DFT results

monoclinic ordered Sn0.5Si2.5C (space group Cm) by DFT-r2SCAN → electronic DOS in a window of about ±0.2 eV centered on the Fermi energy 0.052 states/eV per atom
cubic ordered Sn0.375Si0.125Ge0.5 (space group P-43m), -1.2% biaxial strain parallel to (001) by optB88-vdW → electronic DOS in a window of about ±0.2 eV centered on the Fermi energy 0.015 states/eV per atom
PtPdCo2Ge4 (space group Pm) by RPBE → electronic DOS in a window of about ±0.2 eV centered on the Fermi energy 0.347 states/eV per atom
monoclinic SbGaSe2Te (space group Pm), +3% axial strain in the [100] direction by PBE+D3(BJ) → electronic DOS in a window of about ±0.2 eV centered on the Fermi energy 0.295 states/eV per atom, elastic strain energy 3.168 meV atom⁻¹, axial stress under uniaxial loading (tensile positive) 1.256 GPa
hexagonal Ni3As (space group P6_3/mmc) by revPBE → electronic DOS in a window of about ±0.2 eV centered on the Fermi energy 0.898 states/eV per atom
alpha-NiS (space group P63/mmc), +2.4% biaxial strain in the (0001) plane by DFT (LDA) → electronic DOS in a window of about ±0.2 eV centered on the Fermi energy 0.670 states/eV per atom, average electron speed at the Fermi level 3.615 10⁵ m/s, elastic strain energy 12.11 meV atom⁻¹, mean in-plane stress (negative in compression) 6.316 GPa
tetragonal HfRuNiSi2 (space group I-4m2) by DFT-PBE → electronic DOS in a window of about ±0.2 eV centered on the Fermi energy 0.477 states/eV per atom, orientationally averaged unscreened plasma frequency 4.526 eV, ab-plane unscreened plasma frequency 3.861 eV, c-axis Drude plasma frequency 5.623 eV, product of resistivity and electron mean free path, averaged over directions 12.80 10⁻¹⁶ Ω m², in-plane ρ_0 × λ (⊥ c) 16.38 10⁻¹⁶ Ω m²
B2 TiRh (space group Pm-3m) by DFT (LDA) → electronic DOS in a window of about ±0.2 eV centered on the Fermi energy 1.352 states/eV per atom, average electron speed at the Fermi level 3.575 10⁵ m/s
CuO (space group P42/mmc), +1.2% biaxial strain in the (001) plane by WC → electronic DOS in a window of about ±0.2 eV centered on the Fermi energy 0.529 states/eV per atom, average electron speed at the Fermi level 3.136 10⁵ m/s, elastic strain energy 1.685 meV atom⁻¹, mean in-plane stress (negative in compression) 2.204 GPa
orthorhombic WMo6 (space group Fmmm), +0.75% biaxial strain parallel to (001) by DFT-PBEsol → electronic DOS in a window of about ±0.2 eV centered on the Fermi energy 0.567 states/eV per atom, elastic strain energy 2.298 meV atom⁻¹, mean in-plane stress (negative in compression) 3.419 GPa
LiIn (space group Pm-3m) by DFT (LDA) (remark: doubtful) → electronic DOS in a window of about ±0.2 eV centered on the Fermi energy 0.277 states/eV per atom, average electron speed at the Fermi level 12.56 10⁵ m/s
trigonal Hf2ZrBC2 (space group P3m1) by DFT-PBE → electronic DOS in a window of about ±0.2 eV centered on the Fermi energy 0.243 states/eV per atom
B2 AuMg (space group Pm-3m) by DFT (LDA) → electronic DOS in a window of about ±0.2 eV centered on the Fermi energy 0.265 states/eV per atom, average electron speed at the Fermi level 13.12 10⁵ m/s
trigonal Pb2CGe (space group P3m1) by DFT-r2SCAN → electronic DOS in a window of about ±0.2 eV centered on the Fermi energy 0.299 states/eV per atom
tetragonal Co2Ni (space group P4/nmm) by DFT (LDA) → electronic DOS in a window of about ±0.2 eV centered on the Fermi energy 1.115 states/eV per atom, spin polarization ratio near the Fermi energy -61.58 %, maximum local spin moment 1.557 μ_B
orthorhombic GaInAsBi (space group Pmm2) by r2SCAN+D3(BJ) (remark: doubtful) → electronic DOS in a window of about ±0.2 eV centered on the Fermi energy 0.037 states/eV per atom
tetragonal Ba2TiTaO6 (space group P4/mmm), (001) biaxial strain, ε_∥ = -3%, ε_⊥ = 0 by DFT-r2SCAN → electronic DOS in a window of about ±0.2 eV centered on the Fermi energy 0.196 states/eV per atom
FeCoO4, two-dimensional (2D) nanosheet, +3% in-plane biaxial strain by PBE+U → electronic DOS in a window of about ±0.2 eV centered on the Fermi energy 0.375 states/eV per atom, spin polarization ratio near the Fermi energy 99.83 %, maximum local spin moment 3.726 μ_B
hexagonal ordered Ta0.5Nb0.5C (space group P-6m2), pressurized to 20 GPa by DFT-r2SCAN → electronic DOS in a window of about ±0.2 eV centered on the Fermi energy 0.395 states/eV per atom, average electron speed at the Fermi level 6.591 10⁵ m/s
Pt3TeSe5 (space group Cm), +0.8% biaxial strain in the (010) plane by PBE+D3(BJ) → electronic DOS in a window of about ±0.2 eV centered on the Fermi energy 0.285 states/eV per atom, elastic strain energy 1.090 meV atom⁻¹, mean in-plane stress (negative in compression) 1.070 GPa
Mg6AlSn (space group P-6m2), +0.75% biaxial strain in the (11-20) plane by DFT (LDA) → electronic DOS in a window of about ±0.2 eV centered on the Fermi energy 0.358 states/eV per atom
1T-hafnium(IV) telluride (space group P-3m1) by optB88-vdW → electronic DOS in a window of about ±0.2 eV centered on the Fermi energy 0.236 states/eV per atom, average electron speed at the Fermi level 3.768 10⁵ m/s, isotropic shear modulus μ (Hill approximation) 21.39 GPa, E_Hill 52.74 GPa, second-order elastic constant C11 86.31 GPa, second-order elastic constant C12 21.05 GPa
Cd3PSb (space group Pmm2) by DFT-r2SCAN → electronic DOS in a window of about ±0.2 eV centered on the Fermi energy 0.160 states/eV per atom
trigonal H2CoO2 (space group P-3m1) by PBE+D2 → electronic DOS in a window of about ±0.2 eV centered on the Fermi energy 0.892 states/eV per atom, spin polarization ratio near the Fermi energy -100 %, maximum local spin moment 2.556 μ_B
trigonal GaBNP (space group P3m1), pressurized to 0.5 GPa by DFT (LDA) → electronic DOS in a window of about ±0.2 eV centered on the Fermi energy 0.147 states/eV per atom
hexagonal AuCoAs (space group P-62m), pressurized to 7.5 GPa by PW91 → electronic DOS in a window of about ±0.2 eV centered on the Fermi energy 0.932 states/eV per atom, spin polarization ratio near the Fermi energy -52.61 %, maximum local spin moment 0.794 μ_B
trigonal CoPdCu (space group P-3m1) by LDA (VWN) → electronic DOS in a window of about ±0.2 eV centered on the Fermi energy 0.954 states/eV per atom, spin polarization ratio near the Fermi energy -61.64 %, maximum local spin moment 1.702 μ_B
hexagonal Ta2CN (space group P-6m2) by optB88-vdW → electronic DOS in a window of about ±0.2 eV centered on the Fermi energy 0.517 states/eV per atom, average electron speed at the Fermi level 3.912 10⁵ m/s
tetragonal Pb2RuZrO6 (space group I4/m), in the unit cell of Pb2RuTiO6 by RPBE → electronic DOS in a window of about ±0.2 eV centered on the Fermi energy 0.291 states/eV per atom, spin polarization ratio near the Fermi energy -70.35 %, maximum local spin moment 1.301 μ_B
tetragonal LaPd2Ge2 (space group I4/mmm) by MS2 → electronic DOS in a window of about ±0.2 eV centered on the Fermi energy 0.534 states/eV per atom
In2Sb2Se3Te3 (space group Imm2), -1% uniaxial strain along [001] by DFT-PBEsol (remark: doubtful) → electronic DOS in a window of about ±0.2 eV centered on the Fermi energy 0.378 states/eV per atom
orthorhombic ordered Zr0.5Ti0.5Ge (space group Pmmn) by DFT-PBE → electronic DOS in a window of about ±0.2 eV centered on the Fermi energy 0.398 states/eV per atom